Calculated properties

crystal; space group; case; functional; result
Ta2Ti2GeSi; P4mm, no. 99; +0.75% shear strain between [110] and [001]; r2SCAN; calculated bandgap energy 0.00 eV
L12 Ni3Ge; -; -; HISS; density of electronic states g(E) within roughly 0.4 eV on either side of the Fermi level 0.418 states/eV per atom